Simulation summary

compound	symmetry	functional	electron effective mass m* [m₀]
chromium fluoride CrF3	C2/m	r2SCAN+U+rVV10	4.60